DFT results

According to PET-MAD-S 1.6 (machine-learned potential), AsGaInP (11-20) [No. 160] (t_film = 4.1 Å) has an E_surf of 0.56 J/m². According to EAM (force field), a (001) slab of NiAl (nickel monoaluminide) [No. 198] (t_film = 9.3 Å) has an E_surf of 1.82 J/m². According to MACE-MPA-0 (machine-learned potential), FeNiS4 (110) [No. 10] (t_film = 5.4 Å) has an E_surf of 0.31 J/m². At the DFT (LDA) level, Al3Lu (0001) [No. 194] (t_film = 9.2 Å) (remark: doubtful: it includes the strain energy of another functional's geometry) shows an E_surf of 1.46 J/m². According to DFT-PBE, CuAl2-type AgIn2 (101) (t_film = 11.2 Å) has an E_surf of 0.44 J/m². According to DFT-PBEsol, Ag2AlCu (100) [No. 119] (t_film = 7.7 Å) has an E_surf of 1.38 J/m². According to DFT-PBE, AsKMg (100) [No. 129] (t_film = 4.6 Å) has an E_surf of 0.40 J/m². According to PBEsol+D3, Cu3Sn (0001) [No. 194] (t_film = 10.8 Å) (remark: doubtful: it includes the strain energy of another functional's geometry) has an E_surf of 1.76 J/m². At the DFT-PBE level, the (100) surface of TaWMo [Fmm2] (4.8 Å film) (remark: doubtful: it includes the strain energy of another functional's geometry) shows an E_surf of 3.51 J/m². According to RPBE, CSi2 (100) [No. 44] (t_film = 9.7 Å) has an E_surf of 1.41 J/m². Experiment gives InAs (F-43m) a surface energy of 0.43 J/m² (single crystal, (110) face, indentation). According to PBE+D3(BJ), the (001) surface of rock-salt InAs [Fm-3m] (14.1 Å film) (remark: doubtful: it includes the strain energy of another functional's geometry) has an E_surf of 0.62 J/m². According to DFT (LDA), Pb2SSe (11-20) [No. 166] (t_film = 6.5 Å) (remark: doubtful: it includes the strain energy of another functional's geometry) has an E_surf of 0.70 J/m².